DFT results

α-niobyl phosphate by hybrid DFT (HSE06) -> computed VBM–CBM gap 4.97 eV
Ba2 Bi1 Co1 O5 (Ama2, no. 40) by r2SCAN+U -> maximum local moment m_max 2.72 μB, saturation magnetic polarisation Js 0.00 T, energy of the lowest non-ferromagnetic order relative to the ferromagnetic state -9 meV per magnetic atom